Computed values

Formula, Symmetry, Case, Theory, Average volume per atom [Å3/atom]
monoclinic ordered W0.5Mo0.5Te2, "C2/m, no. 12", +1.5% uniaxial strain along [010], rev-vdW-DF2, 25.6